Computed values

amorphous InGaZnO4, In atom (neighbours O at 2.04, 2.04, 2.12 and 2.13 Å; nearest metal Zn at 3.08 Å; 2.44 Å from the defect) at an O vacancy (charge +1; the missing O was bonded to 2 In, 1 Ga and 1 Zn; nearest metals Zn at 2.2 Å, In at 2.2 Å, In at 2.4 Å, Ga at 2.8 Å and Zn at 3.2 Å); LAK on r2SCAN geometries (remark: not checked against measurements; a learned potential made the glass; it may ionize in a larger cell; the isotropic part lacks core polarization; this form is never the stable one in HSE06); isotropic ¹¹⁵In hyperfine coupling: 283 MHz; principal ¹¹⁵In hyperfine value (smallest in size): 271 MHz; principal ¹¹⁵In hyperfine value (middle in size): 274 MHz; principal ¹¹⁵In hyperfine value (largest in size): 304 MHz
amorphous In-Ga-Zn oxide (In:Ga:Zn = 2:1:2), In atom (neighbours O at 2.06, 2.11, 2.12, 2.14 and 2.18 Å; nearest metal Zn at 3.00 Å; 4.64 Å from the defect) at an O vacancy (charge +1; the missing O was bonded to 3 In and 1 Zn; nearest metals In at 2.0 Å, Zn at 2.1 Å, In at 2.2 Å, In at 2.6 Å and Zn at 3.6 Å); HSE06 on r2SCAN geometries (remark: not checked against measurements; a learned potential made the glass; this method's Ga and In couplings were 30 to 70% too small in two measured radicals; the isotropic part lacks core polarization; this form is never the stable one in HSE06); isotropic ¹¹⁵In hyperfine coupling: 82.0 MHz; principal ¹¹⁵In hyperfine value (smallest in size): 77.8 MHz; principal ¹¹⁵In hyperfine value (middle in size): 78.0 MHz; principal ¹¹⁵In hyperfine value (largest in size): 90.3 MHz